{"formula": "SnSb2Te4", "sg": "R-3m", "case": "platinum incorporated on the antimony sublattice (Pt(Sb)), 1 in 8", "xc": "rVV10", "substitution energy [eV]": 0.53}